Mn8CoNi3Al4 (space group P-43m) | PET-OMat-S (machine-learned potential) | elastic Debye temperature θ_D 487.0 K
Sr6AlGaO2 (space group Fm-3m) | r2SCAN | elastic Debye temperature θ_D 261.7 K
In5AsSb4 (space group Imm2) | PET-OMat-S+D3(BJ) (machine-learned potential) | elastic Debye temperature θ_D 187.7 K
BeOsSi (space group I4mm) | SG4 | elastic Debye temperature θ_D 627.2 K
Co3Si3Ge (space group Cm) | SevenNet-0 (machine-learned potential) | elastic Debye temperature θ_D 388.5 K
MgPbSe2 (space group R3m) | PBEsol | elastic Debye temperature θ_D 225.2 K
Y2CuSe (space group Cmcm) | PBEsol | elastic Debye temperature θ_D 280.4 K
Y2SiGeO7 (space group P4_3) | HSE06 | elastic Debye temperature θ_D 536.9 K
ZrAsS (space group Immm) | PBEsol | elastic Debye temperature θ_D 435.3 K
In3NAsSb (space group Cm) | PET-OMat-S (machine-learned potential) | elastic Debye temperature θ_D 218.9 K
Sr2Ni6Sn (space group C2/m) | PET-OMat-S (machine-learned potential) | elastic Debye temperature θ_D 253.8 K
MgAg2Cu (space group I4/mmm) | PBEsol | elastic Debye temperature θ_D 272.0 K
Pb4Si4Ge3C5 (space group Imm2) | PET-MAD-S 1.6 (machine-learned potential) | elastic Debye temperature θ_D 286.1 K
Nb3W3Mo2 (space group Immm) | PBEsol | elastic Debye temperature θ_D 375.7 K
BeCd4Se4S (space group I-4) | r2SCAN | elastic Debye temperature θ_D 224.5 K
HfCo6Zn5 (space group Cmmm) | PBEsol | elastic Debye temperature θ_D 410.6 K